DFT results

La3RuGe [Pm] was studied in r2SCAN meta-GGA, where its ρλ along the worst axis equals 52.5 ×10⁻¹⁶ Ω m² and its current spin polarisation P equals 1 %. Within r2SCAN meta-GGA, TaCrNi [Amm2] is found to have a ρλ along the worst axis of 20.2 ×10⁻¹⁶ Ω m² and a current spin polarisation P of 19 %. Ba2Cu2As3 [Cmcm] was studied in r2SCAN+rVV10, where its ρλ along the worst axis equals 261 ×10⁻¹⁶ Ω m². Y6GaAl5 [Cmmm] was studied in r2SCAN meta-GGA, where its ρλ along the worst axis equals 23.6 ×10⁻¹⁶ Ω m². Li4Tl3Sn [I4/mmm] was studied in r2SCAN meta-GGA, where its ρλ along the worst axis equals 16.5 ×10⁻¹⁶ Ω m². Within r2SCAN meta-GGA, Nb5Pd4Pt [P4/mmm] is found to have a ρλ along the worst axis of 10.7 ×10⁻¹⁶ Ω m². Within r2SCAN meta-GGA, Sr2CuZn2 [C2/m] is found to have a ρλ along the worst axis of 34.3 ×10⁻¹⁶ Ω m². Bi2ScO6 [P321] was studied in r2SCAN meta-GGA, where its ρλ along the worst axis equals 64.7 ×10⁻¹⁶ Ω m². Within r2SCAN meta-GGA, Zr7Ir3 [P63mc] is found to have a ρλ along the worst axis of 29.5 ×10⁻¹⁶ Ω m². Within r2SCAN meta-GGA, CoNi2Sb6 [P-31m] is found to have a ρλ along the worst axis of 41.9 ×10⁻¹⁶ Ω m². BaAu2Zn2 [I4/mmm] was studied in r2SCAN meta-GGA, where its ρλ along the worst axis equals 23.5 ×10⁻¹⁶ Ω m². Sr3Pt2Zn9 [Immm] was studied in r2SCAN meta-GGA, where its ρλ along the worst axis equals 26.7 ×10⁻¹⁶ Ω m². Within r2SCAN meta-GGA, La2Zn5In3 [Ibam] is found to have a ρλ along the worst axis of 24.1 ×10⁻¹⁶ Ω m². Ba2PtGaAl2 [P4mm] was studied in r2SCAN meta-GGA, where its ρλ along the worst axis equals 118 ×10⁻¹⁶ Ω m². Within r2SCAN meta-GGA, Zr4TiRu5 [P4/mmm] is found to have a ρλ along the worst axis of 19.7 ×10⁻¹⁶ Ω m². Within r2SCAN meta-GGA, Zr2Ta3W [R-3m] is found to have a ρλ along the worst axis of 10.4 ×10⁻¹⁶ Ω m². TiNbSe4 [C2/m] was studied in r2SCAN+rVV10, where its ρλ along the worst axis equals 131 ×10⁻¹⁶ Ω m². Within r2SCAN meta-GGA, Zr4N3 [I4/mmm] is found to have a ρλ along the worst axis of 15.0 ×10⁻¹⁶ Ω m². Within r2SCAN meta-GGA, MgCo4Zn8 [I4/mmm] is found to have a ρλ along the worst axis of 23.1 ×10⁻¹⁶ Ω m² and a current spin polarisation P of 67 %. WNiPt2 [Pmmm] was studied in r2SCAN meta-GGA, where its ρλ along the worst axis equals 10.7 ×10⁻¹⁶ Ω m². KCr2F12 [P-1] was studied in r2SCAN+U+rVV10, where its ρλ along the worst axis equals 738 ×10⁻¹⁶ Ω m² and its current spin polarisation P equals 100 %. Within r2SCAN meta-GGA, Mg4CdIn3 [P4/mmm] is found to have a ρλ along the worst axis of 10.3 ×10⁻¹⁶ Ω m². Within r2SCAN meta-GGA, Co3Ga [Pmmn] is found to have a ρλ along the worst axis of 12.8 ×10⁻¹⁶ Ω m² and a current spin polarisation P of 76 %. Y2Rh5InSi2 [P4/mbm] was studied in r2SCAN meta-GGA, where its ρλ along the worst axis equals 64.4 ×10⁻¹⁶ Ω m².